Simulation summary

crystal	symmetry	functional	bulk modulus K [GPa]	measured
Sr4PtO6	R-3c	r2SCAN meta-GGA	105	-
tetragonal lanthanum arsenate	I4₁/a	r²SCAN+rVV10	143	-
orthorhombic TbFe₆Al₆	Immm	r2SCAN meta-GGA	121	-
hexagonal Zr₆CoAl₂	P-62m	r2SCAN meta-GGA	109	-
monoclinic GeMoO₄	C2/m	DFT (PBEsol)	251	-
tetragonal Pd₃Pt₂	I4/mmm	DFT (PBEsol)	240	-
cubic MnIrCl₆	Fm-3m	r2SCAN meta-GGA	45	-
cubic calcium titanate	-	r2SCAN meta-GGA	195	CaTiO3 (Pnma): bulk modulus = 176 GPa
orthorhombic Fe₃Pd₅	Cmmm	r2SCAN meta-GGA	180	-
tetragonal TaZn₂Al	P4/mmm	r2SCAN meta-GGA	145	-
orthorhombic Nb₅Sn	Cmmm	r2SCAN meta-GGA	169	-
tetragonal Ta₄GaSi	P4/mcc	r2SCAN meta-GGA	214	-